monoclinic IMnSbSe2 (space group C2/m), neutral Mn(Sb) defect, 30 atoms per supercell / r2SCAN0 / theoretical widest gap near the Fermi level 1.673 eV / net spin moment of the cell 34 μB / largest spin moment on one atom 4.586 μB